Simulation summary

We ran DFT-r2SCAN on Cs₅Lu₃Sn₈O₂₃ in #2 and found that its ρ is 5.58 g/cm^3 and its atomization energy per atom is 4.95 eV/atom.